According to r²SCAN, a Ga atom (bonded to 5 O; 3.08 Å from the defect) at interstitial H (charge -1; as H on metal; nearest metals Ga at 1.6 Å, Zn at 2.5 Å, Zn at 2.8 Å, Ga at 3.1 Å and Ga at 3.2 Å) in a-InGaZnO4 (cooling rate 270 K/ps) (remark: not checked against measurements; a learned potential made the glass; usually not the lowest form at this charge; without the cell's charged background, about 0.2 eV higher per unit of positive charge; with the core hole its sign may differ) has an initial-state Ga 1s binding-energy shift (relative to its element's mean in the defect-free film) of 0.02 eV and an initial-state Ga 1s binding-energy shift (relative to the same atom without the defect) of -0.24 eV.